Computed values

With DFT-r2SCAN, we obtain for Ru substituting for Mo at the (211) twin boundary in C11b MoSi2 (one solute atom per 0.85 nm²) (remark: not checked against measurements) a minimum segregation energy over all sites, relative to a substitutional site in bulk MoSi₂ (negative if bound) of -0.55 eV.